| crystal | symmetry | system | theory | result |
|---|---|---|---|---|
| As2Ni2O8Sr | R-3, no. 148 | start: r²SCAN | G0W0 from r²SCAN | G0W0 quasiparticle band gap (r2SCAN starting point) 4.56 eV; smallest direct QP gap between same-spin bands from single-shot GW on r2SCAN 4.69 eV; CBM exchange splitting ΔE_ex (G₀W₀/r²SCAN) 0.00 eV; energy separation between the spin-up and spin-down valence band maxima in single-shot GW starting from r2SCAN 0.00 eV |
| Ruddlesden-Popper F7K3Zn2 | - | - | r²SCAN | net magnetization 0.0 Bohr magnetons per atom |
| Ir2NiTi | P4/mmm, no. 123 | point defect Va_Ti⁰ | r²SCAN | change in total cell magnetization due to one vacancy 0.00 Bohr magnetons |
| Fe2InY6 | Immm, no. 71 | - | r²SCAN | elongation of the equilibrium crystal shape 1.1; ECS flatness 1.01; percentage of total facet area from the dominant form in the equilibrium morphology 21 %; Wulff-averaged surface energy 1.156 J m-2; nanoparticle formation energy (size 5 nm) 0.102 eV/atom; degree of sphericity of the equilibrium crystal habit 0.97 |